Simulation summary

We ran PBEsol on Cu_1 on Pd(110) (remark: the same calculation in r2SCAN+rVV10 missed its lab check on barriers) and found that its hopping diffusion barrier in the easiest direction is 0.419 eV, its hopping diffusion barrier in the second easiest direction is 1.384 eV and its barrier for exchange with a surface atom is 0.591 eV. We ran r²SCAN on an O atom (bonded to 4 In; 3.21 Å from the defect) at interstitial H (charge +1; as a hydroxyl; nearest metals Zn at 2.5 Å, Zn at 2.5 Å, Zn at 2.5 Å, In at 2.6 Å and In at 2.7 Å) in amorphous In-Ga-Zn oxide (In:Ga:Zn = 2:1:2) (remark: such values missed their lab check; a learned potential made the glass; the structure isn't a minimum in HSE06) and found that its quadrupole coupling C_Q of ¹⁷O is -2.69 MHz and its field-gradient asymmetry η is 0.70. When an isolated pair of neutral K and Mn atoms (lowest electronic state found, spin-unrestricted) is calculated with scalar-relativistic r2SCAN, the net number of unpaired spins (1.1 Å apart) is 2, the net number of unpaired spins (1.5 Å apart) is 2, the net number of unpaired spins (1.6 Å apart) is 4, the net number of unpaired spins (1.8 Å apart) is 4 and the net number of unpaired spins (3.25 Å apart) is 6. We ran r2SCAN+rVV10//rev-vdW-DF2 on the F-transfer step from adsorbed BH2F to the Rh(111) surface, BH2F* → BH2* + F* (remark: the same calculation in rev-vdW-DF2 missed its lab check; the path may rise further; only an estimate, as no saddle converged; the slab's lower magnetic state isn't used; the top lies below the separated reactants or products) and found that its activation barrier from the adsorbed reactant is -0.01 eV and its energy of the transition state relative to the gas-phase reactant is -0.14 eV.